DFT results

Calculations on a shorted capacitor of polar (Pca21) Hf0.5Zr0.5O2 (111) between Ru(0001) electrodes (6 cation planes thick, ordered alloy, hcp Ru strained to fit the film, abrupt single-domain model, polarization counted from cubic fluorite, with Mo in place of the metal of the electrode's first plane at its top interface, polarized away from the top interface) with r2SCAN+rVV10 (remark: not checked against measurements) yield an out-of-plane polarization in the film's middle as a share of the bulk's of 128 %.